Simulation summary

According to HSEsol, a thin (001)-oriented layer of Cs1 Na1 S2 Zn1 (about 8 Å thick (on the ordered crystal's own axes), with O for the outermost S) has a valence band maximum below the vacuum level of 4.40 eV.
According to r²SCAN, a (110)-oriented S2 Th1 surface in Fm-3m (11.7 Å film) has a valence band maximum below the vacuum level of 4.92 eV.
At the PBEsol level, a (11-20)-oriented Cd2 S1 Se1 surface in P3m1 (8.4 Å film) shows a valence band maximum below the vacuum level of 5.97 eV.
At the r²SCAN level, a (100)-oriented As3 Ga4 In1 P2 surface in I-4m2 (4.0 Å film) shows a valence band maximum below the vacuum level of 5.46 eV.
According to HSE06, a (110)-oriented Ag2 Ge1 In2 O6 surface in C2/m (9.4 Å film) has a valence band maximum below the vacuum level of 5.60 eV.
At the N12-SX level, a (110)-oriented Cu2 S2 Se1 Sn1 surface in Cmc21 (11.6 Å film) shows a valence band maximum below the vacuum level of 5.21 eV.
According to PBEsol, the (0001) surface of La2O3 in R-3c (10.3 Å film) has a valence band maximum below the vacuum level of 2.77 eV.
According to HSEsol, a (010)-oriented Cd3 O2 S1 surface in Cc (17.0 Å film) has a valence band maximum below the vacuum level of 6.56 eV.
At the r²SCAN level, a (100)-oriented CaBe2Ge2-type ThCo2P2 surface (4.0 Å film) shows a valence band maximum below the vacuum level of 3.87 eV.
At the r²SCAN level, a (010)-oriented Cu2 Si1 Te3 surface in Fdd2 (12.5 Å film) shows a valence band maximum below the vacuum level of 5.06 eV.
At the HSE06 level, a (10-11)-oriented Ca1 Mg2 O8 P2 surface in P-3 (7.7 Å film) shows a valence band maximum below the vacuum level of 7.70 eV.
At the sX-LDA level, a (10-10)-oriented Sr1 Te1 surface in P63/mmc (11.9 Å film) shows a valence band maximum below the vacuum level of 5.62 eV.
According to HSE06, a (010)-oriented Ag1 As3 Ge2 surface in Cc (12.2 Å film) has a valence band maximum below the vacuum level of 4.93 eV.
At the rVV10 level, a free-standing 2D crystal of Au2 Br1 I1 in P42cm (4 layers) (remark: doubtful) shows a valence band maximum below the vacuum level of 3.69 eV.
At the LDA level, the (110) surface of AgSnInSe3 in Cmcm (11.3 Å film) shows a valence band maximum below the vacuum level of 5.58 eV.
According to HSEsol, a (100)-oriented Cs1 Na1 Po1 surface in P4/nmm (5.4 Å film) has a valence band maximum below the vacuum level of 3.42 eV.